According to r²SCAN+rVV10, a surface Ti atom (bonded to 5 N, and to 2 C of the adsorbate; 0.4 Å above the adsorbate-free surface's top heavy atom) beside intact adsorbed 3-hexyne on bare TiN(100) (coverage 0.86 per nm²) (remark: a bond of the surface opens) has a shortest bond length Ti-N of 2.16 Å, a longest bond length Ti-N of 2.56 Å and a bond length Ti-C (to the adsorbate) of 2.05 Å.